crystal & space group & case & theory & remark & result \\
\hline
the aqueous cleavage of the Si-C bond of Si(CH3)(OH)2-CH3 (a cluster model of a low-k organosilicate) by OH⁻ & - & 3 further explicit waters, etchant at 1 mol/L, associative path & PBE0-D3(BJ)/SMD//B3LYP-D4 & this method missed its lab check & relative Gibbs energy of the pre-reactive complex (25 °C, separated reactants as zero) -2.4 kJ/mol; Gibbs free energy of the first transition state (Si-O bond formation) relative to the separated reactants at 25 °C 71.2 kJ/mol; Gibbs free energy of the intermediate (adduct) relative to the separated reactants at 25 °C 63.5 kJ/mol; Gibbs energy of the Si–C cleavage/H-transfer transition state (TS2) at 25 °C measured from the reactants at infinite separation 137.6 kJ/mol; relative free energy of the product complex (PC) at 25 °C, with the sum of the isolated reactants set to zero -88.4 kJ/mol \\
single Al adatom at a close-packed step of Pt(100) & - & - & transition-state theory on PBEsol with r2SCAN+rVV10's prefactor & the same calculation in r2SCAN+rVV10 missed its lab check on barriers & k$_{terrace}$ per path for hopping (T = 25 °C) 2.9e-09 s⁻¹; k$_{terrace}$ per path for hopping (T = 100 °C) 5.9e-05 s⁻¹; k$_{terrace}$ per path for hopping (T = 250 °C) 4.9 s⁻¹; k$_{terrace}$ per path for hopping (T = 400 °C) 2700 s⁻¹ \\
tetragonal SrTiO$_{3}$ & I4/mcm & substitutional molybdenum on the titanium site (Mo$_{\mathrm{Ti}}$), total magnetic moment 1 μB for q = +1 and 2 μB for q = 0 & DFT (r2SCAN) & the carrier changes its orbital on the way; depends on the cell's size; may include a distortion of the host itself; from an extrapolated curve; such barriers missed their lab check, and real ones can be far lower & nonradiative electron capture barrier in the Marcus approximation, charge state +1 before capture 0.07 eV; hole capture barrier E$_{b}$ (classical, CCD, initial charge state q = 0) 0.89 eV; hole capture barrier from Marcus theory (initial charge state 0) 0.97 eV \\
gas-phase ligand exchange Cu(acac)2 + Al(CH3)3 → Cu(acac)(CH3) + Al(acac)(CH3)2 & - & acac: acetylacetonate & transition-state theory with Eckart tunneling on r2SCAN-D4//ωB97X-D3(BJ) & not checked against measurements; overstated, as the saddle lies below the reactants & log10 rate constant (cm3 molecule-1 s-1, 100 °C, high-P limit) -16.3; log10 rate constant (cm3 molecule-1 s-1, 200 °C, high-P limit) -16.2; log10 rate constant (cm3 molecule-1 s-1, 300 °C, high-P limit) -16.0; log10 rate constant (cm3 molecule-1 s-1, 400 °C, high-P limit) -15.9 \\
ferroelectric orthorhombic HfO$_{2}$ & - & titanium–magnesium defect pair (Ti$_{\mathrm{Hf}}$–Mg$_{\mathrm{Hf}}$), q = -1, S = 1/2, approximately C1 symmetry & r2SCAN on HSE06 geometries & this charge is never the stable one; the electron may be partly the host's own & sum of Hf atomic spin populations -0.03 electrons; sum of Mg atomic spin populations -0.01 electrons; sum of O atomic spin populations 1.03 electrons; sum of Ti atomic spin populations 0.00 electrons \\
θ-Al$_{2}$O$_{3}$ & - & vacancy–magnesium defect pair (Va$_{\mathrm{O}}$–Mg$_{\mathrm{Al}}$), charge 0, spin 1/2, on the O site with 3 Al at a mean 1.83 Å and the Al site with 6 O at a mean 1.93 Å, about C1 symmetry, nucleus: O with 3 Al at 1.77 to 1.85 Å, 3.42 Å from the atom with the most spin & DD-PBE0 on HSE06 geometries & this charge is never the stable one & Fermi contact hyperfine coupling a$_{iso}$ of ¹⁷O -16.8 MHz; axial component of the ¹⁷O hyperfine tensor, (A∥ − A$_{iso}$)/2 -2.80 MHz; ¹⁷O quadrupole coupling constant 4.28 MHz; ∫(ρ↑ − ρ↓) dV over the atom's Voronoi cell 0.026 electrons \\
bare TiO$_{2}$ anatase (101) surface & - & F atom (bonded to H, and to Ti of the surface; donating an H bond to O) of intact adsorbed HF, θ = 0.86 nm⁻² & HSE06 ΔSCF on r2SCAN+rVV10 geometries & its lab check passed, but had no case like this & BE(F 1s) relative to E$_{vac}$ of the surface prior to adsorption (single-line experimental calibration) 692.57 eV \\
gaseous W(CO)4(N2) & - & name: tetracarbonyl(dinitrogen)tungsten & G0W0@ωB97X-D3(BJ)//ωB97X-D3(BJ) & not checked against measurements & ionization energy of occupied level 1, counted from the highest, degenerate levels grouped 7.9 eV; ionization energy of occupied level 2, counted from the highest, degenerate levels grouped 8.1 eV; ionization energy of occupied level 3, counted from the highest, degenerate levels grouped 13.9 eV; ionization energy of occupied level 4, counted from the highest, degenerate levels grouped 14.3 eV; ionization energy of occupied level 5, counted from the highest, degenerate levels grouped 14.7 eV; ionization energy of occupied level 6, counted from the highest, degenerate levels grouped 15.2 eV \\